First-principles data

Crystal, Space group, Theory, Remark, "Residual resistivity per at.% of excess Al (dilute limit, with Ni vacancy as the compensating defect) [μΩ cm]", "Residual resistivity per at.% of excess Ni (dilute limit, with Ni on Al's site as the compensating defect, at the 8d Al site) [μΩ cm]"
Al3Ni, Pnma, r2SCAN + defect scattering theory, not checked against measurements, 18.1, 23.1